S3SeSnZr (Pmn21, #31), freestanding sheet, N = 5 layers by HSE06+D3 -> calculated band gap E_g 0.7 eV
Cd2HgSSe2 (Cmc21), (010) surface, 3.7 Å film by TASK -> ionization potential 5.6 eV
Be3S3SeZn (R3m, #160) by MN15 -> calculated widest band gap in the vicinity of the Fermi level 3.834 eV, calculated E_gap (HOMO-LUMO) 3.834 eV
STe7W4 (Cm, #8), neutral sulfur self-interstitial (S_i), 24-atom cell, chemical potentials of the pure elements by r²SCAN+SOC (remark: doubtful: it includes the strain energy of another functional's geometry) -> energy of formation 1.6 eV
Mn6CN2 (P-31m), neutral N interstitial, 27-atom cell by r²SCAN -> electronic DOS in a window of about ±0.4 eV centered on the Fermi energy 0.463 states/eV per atom, spin polarization near the Fermi level -3.67 %, cell spin magnetic moment 43.7 Bohr magnetons, largest on-site spin moment 2.491 Bohr magnetons
SSb2Te2 (Pm, #6), freestanding sheet, 1L by rVV10 (remark: doubtful) -> ionization potential 5.5 eV
S4Te4VW3 (P3m1, #156) by PBEsol+DMFT -> long-time d-shell moment in the paramagnet (maximum over sites) 0.787 Bohr magnetons, maximum short-time (τ = 0) d-shell moment 2.029 Bohr magnetons
AgMo7 (C2/m, #12), neutral molybdenum-on-silver antisite defect (Mo_Ag), periodic cell with 32 atoms by r²SCAN -> electronic DOS in a window of about ±0.4 eV centered on the Fermi energy 0.644 states/eV per atom